Calculated properties

formula; symmetry; theory; remark; top zone-centre optical mode [cm-1]
ScTaO4 (scandium orthotantalate); P2/m, #10; rVV10; without LO-TO splitting; 681